Computed values

Formula  Space group  Functional  Remark  Atomic volume [A^3/atom]
Ag₃Br₅Na₂  C2/m  r2SCAN  -  25.0
CaFe₂Si₂  I4/mmm  HSE12  doubtful  17.2